DFT results

compound & symmetry & method & remark & theoretical electronic band gap [eV] \\
\hline
CdHg3Zn2O6 & P3m1 & r²SCAN & doubtful & 0.00 \\